Simulation summary

[HSE06 on r2SCAN geometries] InGaZnO₄ quenched into the amorphous state at 3 K ps⁻¹, Ga atom (bonded to 4 O; 2.96 Å from the defect) at an O vacancy holding one H (charge -1; as H on metal; the missing O was bonded to 1 Ga and 2 Zn; nearest metals Ga at 1.8 Å, Zn at 2.0 Å, Zn at 2.7 Å, Ga at 3.0 Å and Ga at 3.3 Å) (remark: such values missed their lab check; a learned potential made the glass; metals trap two of the electrons, and in HSE06 such forms are almost never as stable as charge +1; includes a lasting rearrangement of the glass): quadrupole coupling C_Q of ⁷¹Ga = 15.1 MHz
[LAK on r2SCAN geometries] am-Ga₂O₃, Ga atom (bonded to 5 O at 1.80 to 2.22 Å), undefected host, quenched structure no. 3 (remark: such values missed their lab check; a learned potential made the glass): quadrupole coupling C_Q of ⁷¹Ga = 23.9 MHz
[r2SCAN] amorphous mixed oxide of indium, gallium and zinc in the atomic proportions 1:2:1, Ga atom (bonded to 5 O at 1.88 to 2.04 Å) (the higher in coupling of 2 such), undefected host, quenched structure no. 4 (remark: such values missed their lab check; a learned potential made the glass): quadrupole coupling C_Q of ⁷¹Ga = 14.8 MHz, field-gradient asymmetry η = 0.56
[HSE06 on r2SCAN geometries] amorphous gallium zinc oxide with an atomic Ga:Zn ratio of 5:1, Ga atom (bonded to 4 O at 1.81 to 1.89 Å), undefected host, quenched structure no. 2 (remark: such values missed their lab check; a learned potential made the glass): quadrupole coupling C_Q of ⁷¹Ga = 31.5 MHz
[HSE06 on r2SCAN geometries] amorphous mixed oxide of indium, gallium and zinc in the atomic proportions 2:1:1, Ga atom (bonded to 4 O; 2.47 Å from the defect) at an O vacancy holding two H (charge 0; as two H on metals; the missing O was bonded to 1 In, 1 Ga and 2 Zn; nearest metals In at 1.9 Å, Ga at 2.0 Å, Zn at 2.1 Å, Zn at 2.2 Å and Zn at 3.6 Å) (remark: such values missed their lab check; a learned potential made the glass): quadrupole coupling C_Q of ⁷¹Ga = 13.5 MHz
[HSE06 on r2SCAN geometries] amorphous mixed oxide of indium, gallium and zinc in the atomic proportions 1:3:2, Ga atom (bonded to 4 O; to 5 O without the defect; 2.34 Å from the defect) at an O vacancy holding one H (charge +1; as H on metal; the missing O was bonded to 1 In and 3 Ga; nearest metals Ga at 1.6 Å, Ga at 2.3 Å, In at 2.4 Å, Ga at 2.5 Å and Ga at 3.1 Å) (remark: such values missed their lab check; a learned potential made the glass): quadrupole coupling C_Q of ⁷¹Ga = -14.1 MHz
[r2SCAN] amorphous mixed oxide of indium, gallium and zinc in the atomic proportions 2:2:1, Ga atom (bonded to 5 O; 2.71 Å from the defect) at interstitial H (charge +1; as a hydroxyl; nearest metals Ga at 2.5 Å, Ga at 2.5 Å, In at 2.6 Å, Ga at 2.7 Å and In at 3.1 Å) (remark: such values missed their lab check; a learned potential made the glass): quadrupole coupling C_Q of ⁷¹Ga = 13.9 MHz, field-gradient asymmetry η = 0.72
[LAK on r2SCAN geometries] amorphous gallium zinc oxide with an atomic Ga:Zn ratio of 1:2, Ga atom (bonded to 4 O at 1.82 to 1.88 Å) (the higher in coupling of 2 such), undefected host, quenched structure no. 2 (remark: such values missed their lab check; a learned potential made the glass): quadrupole coupling C_Q of ⁷¹Ga = 18.7 MHz